Computed values

According to LAK ΔSCF on r2SCAN geometries, an In atom (with a share of the trapped electrons; neighbours O at 2.13, 2.13, 2.18 and 2.54 Å; nearest metal Ga at 2.62 Å; 1.84 Å from the defect) at an O vacancy holding one H (charge -1; as H on metal; the missing O was bonded to 1 In and 2 Ga; nearest metals Ga at 1.7 Å, In at 1.8 Å, Ga at 2.1 Å, Ga at 3.0 Å and Ga at 3.5 Å) in a-InGaZnO (In:Ga:Zn = 2:3:1) (remark: not checked against measurements; a learned potential made the glass; the structure isn't a minimum in HSE06; metals trap two of the electrons, and in HSE06 such forms are almost never as stable as charge +1; includes a lasting rearrangement of the glass; without the cell's charged background, about 0.2 eV higher per unit of positive charge) has a XPS chemical shift ΔE$_b$ of the In 3d level relative to its mean in the defect-free film of -0.45 eV.

According to HSE06 ΔSCF on r2SCAN geometries, an In atom (with a share of the trapped electrons; neighbours O at 2.05, 2.18 and 2.18 Å; nearest metal In at 2.89 Å; 1.56 Å from the defect) at an O vacancy (charge 0; the missing O was bonded to 2 In and 2 Zn; nearest metals In at 1.6 Å, In at 1.9 Å, Zn at 2.3 Å, Zn at 2.7 Å and Zn at 2.9 Å) in a-InGaZnO (In:Ga:Zn = 5:1:6) (remark: not checked against measurements; a learned potential made the glass) has a XPS chemical shift ΔE$_b$ of the In 3d level relative to its mean in the defect-free film of -0.70 eV.

At the LAK ΔSCF on r2SCAN geometries level, an In atom (with a share of the trapped electrons; neighbours O at 2.16, 2.17 and 2.22 Å; nearest metal In at 3.04 Å; 2.89 Å from the defect) at interstitial H (charge -1; as a hydroxyl; nearest metals Ga at 2.4 Å, Zn at 2.5 Å, In at 2.6 Å, In at 2.8 Å and In at 2.9 Å) in a-InGaZnO (In:Ga:Zn = 3:1:1) (remark: not checked against measurements; a learned potential made the glass; it may ionize in a larger cell; metals trap two of the electrons, and in HSE06 such forms are almost never as stable as charge +1; includes a lasting rearrangement of the glass; without the cell's charged background, about 0.2 eV higher per unit of positive charge) shows a XPS chemical shift ΔE$_b$ of the In 3d level relative to its mean in the defect-free film of -0.40 eV.